Computed values

Compound	Functional	Remark	Result
oxygen adsorbed on a Re bilayer on Al(111)	RPA (VASP, free layers: 3, layers: 6)	-	ΔE_ads(O, θ = 1/4 ML) -3.66 eV
oxygen on the (0001) face of cobalt subjected to -3% strain	the mean of r2SCAN and BEEF-vdW	-	ΔE_ads(O, θ = 1/4 ML) -2.43 eV; incremental adsorption energy of O from 1/4 to 1/2 ML coverage -1.42 eV; oxygen adsorption energy for the coverage step from 1/2 to 1 ML -0.44 eV; work function shift at 1/4 ML coverage 0.83 eV; ν_⊥(O) at 1/4 ML 523 cm⁻¹; energy to exchange the top two layers with adsorbed oxygen 0.00 eV atom⁻¹
oxygen adsorbed on +4%-strained Os(0001) with a subsurface Ir layer	r2SCAN (VASP, free layers: 2, k points: 12, layers: 4, spin orbit: False)	-	ΔE_ads(O, θ = 1/4 ML) -3.21 eV; ν_⊥(O) at 1/4 ML 474 cm⁻¹
oxygen on the (111) face of silver subjected to -4% strain	HSE06 (VASP, free layers: 2, k points: 12, layers: 4)	-	ΔE_ads(O, θ = 1/4 ML) 0.34 eV; work function shift at 1/4 ML coverage 1.75 eV
oxygen on the (0001) face of rhenium subjected to -0.4% strain	r2SCAN (our DFT code, cutoff ev: 450, free layers: 3, k points: 12, layers: 7)	-	ΔE_ads(O, θ = 1/4 ML) -3.78 eV; work function shift at 1/4 ML coverage -0.02 eV
O* on the Tc monolayer of Tc/Ir/Re(0001)	HSE06 (VASP, free layers: 2, layers: 4)	-	ΔE_ads(O, θ = 1/4 ML) -4.05 eV; work function shift at 1/4 ML coverage -0.07 eV
oxygen on a monolayer of Mo on Tc(0001)	HSE06 (our DFT code, free layers: 2, k points: 12, layers: 4)	-	ΔE_ads(O, θ = 1/4 ML) -4.58 eV; work function shift at 1/4 ML coverage -0.11 eV
oxygen on the (0001) face of technetium subjected to +3% strain	the mean of r2SCAN and BEEF-vdW	-	ΔE_ads(O, θ = 1/4 ML) -3.82 eV; energy to exchange the top two layers with adsorbed oxygen 0.00 eV atom⁻¹
oxygen on Al(111)	HSE06 (our DFT code, free layers: 4, k points: 16, layers: 7)	-	ΔE_ads(O, θ = 1/4 ML) -4.40 eV; work function shift at 1/4 ML coverage -0.06 eV
O/Re(1 ML)/Os/Ru(0001) (ε = +0.6%)	BEEF-vdW (VASP, free layers: 3, k points: 12, layers: 7)	-	ΔE_ads(O, θ = 1/4 ML) -3.24 eV; incremental adsorption energy of O from 1/4 to 1/2 ML coverage -3.19 eV; oxygen adsorption energy for the coverage step from 1/2 to 1 ML -2.85 eV
oxygen on a monolayer of Pt on Ir on Pt(111) at +2.5% strain	PET-MAD (a learned potential)	-	ΔE_ads(O, θ = 1/4 ML) -2.22 eV; incremental adsorption energy of O from 1/4 to 1/2 ML coverage -1.67 eV; oxygen adsorption energy for the coverage step from 1/2 to 1 ML -0.79 eV; ν_⊥(O) at 1/4 ML 424 cm⁻¹
oxygen adsorbed on -3%-strained Ir(111) with a subsurface Rh layer	the mean of r2SCAN and BEEF-vdW	-	ΔE_ads(O, θ = 1/4 ML) -1.43 eV; incremental adsorption energy of O from 1/4 to 1/2 ML coverage -1.08 eV; oxygen adsorption energy for the coverage step from 1/2 to 1 ML 0.13 eV; work function shift at 1/4 ML coverage 0.29 eV; ν_⊥(O) at 1/4 ML 524 cm⁻¹; energy to exchange the top two layers with adsorbed oxygen -0.14 eV atom⁻¹
oxygen on the (0001) face of cobalt with a layer of nickel just beneath the top atomic layer	the mean of r2SCAN and BEEF-vdW	-	ΔE_ads(O, θ = 1/4 ML) -2.71 eV; work function shift at 1/4 ML coverage 0.53 eV; energy to exchange the top two layers with adsorbed oxygen 0.12 eV atom⁻¹
oxygen adsorbed on +2%-strained Ni(111) with a subsurface Cu layer	RPA (VASP, free layers: 2, layers: 4)	-	ΔE_ads(O, θ = 1/4 ML) -2.19 eV
O/Mo(1 ML)/Re(0001)	BEEF-vdW (VASP, free layers: 2, k points: 12, layers: 4, spin orbit: False)	-	ΔE_ads(O, θ = 1/4 ML) -4.15 eV; ν_⊥(O) at 1/4 ML 504 cm⁻¹
oxygen on a monolayer of Co on Ir on Rh(111) at -4% strain	the mean of r2SCAN and BEEF-vdW	a layer is far from its own lattice	ΔE_ads(O, θ = 1/4 ML) -2.91 eV; incremental adsorption energy of O from 1/4 to 1/2 ML coverage -2.18 eV; oxygen adsorption energy for the coverage step from 1/2 to 1 ML -1.71 eV; energy to exchange the top two layers with adsorbed oxygen 0.79 eV atom⁻¹
oxygen adsorbed on -1%-strained Pt(111) with a subsurface Cu layer	the mean of r2SCAN and BEEF-vdW	-	ΔE_ads(O, θ = 1/4 ML) -0.68 eV; incremental adsorption energy of O from 1/4 to 1/2 ML coverage -0.1 eV; energy to exchange the top two layers with adsorbed oxygen -0.14 eV atom⁻¹
oxygen on a monolayer of Ru on Rh on Ru(0001) at -2% strain	BEEF-vdW (VASP, free layers: 3, k points: 12, layers: 7)	-	ΔE_ads(O, θ = 1/4 ML) -2.72 eV
oxygen on the (111) face of iridium subjected to +1% strain	BEEF-vdW (VASP, free layers: 2, k points: 12, layers: 7)	-	ΔE_ads(O, θ = 1/4 ML) -1.57 eV; work function shift at 1/4 ML coverage 0.27 eV
oxygen on +1%-strained Pd_ML/Ir(111)	r2SCAN (our DFT code, free layers: 2, k points: 12, layers: 4)	-	ΔE_ads(O, θ = 1/4 ML) -1.22 eV
oxygen on Fe(110) at +3% strain	RPA (GPAW)	-	ΔE_ads(O, θ = 1/4 ML) -2.88 eV
oxygen adsorbed on +2%-strained Al(111) with a subsurface W layer	the mean of r2SCAN and BEEF-vdW	-	ΔE_ads(O, θ = 1/4 ML) -4.24 eV; work function shift at 1/4 ML coverage -0.03 eV; energy to exchange the top two layers with adsorbed oxygen 0.99 eV atom⁻¹
O/Zn(1 ML)/Ru(0001)	BEEF-vdW (VASP, free layers: 2, k points: 12, layers: 4)	-	ΔE_ads(O, θ = 1/4 ML) -1.70 eV; ν_⊥(O) at 1/4 ML 410 cm⁻¹
oxygen on -3%-strained Re_ML/W(110)	BEEF-vdW (VASP, free layers: 2, k points: 12, layers: 4)	-	ΔE_ads(O, θ = 1/4 ML) -3.13 eV; incremental adsorption energy of O from 1/4 to 1/2 ML coverage -2.94 eV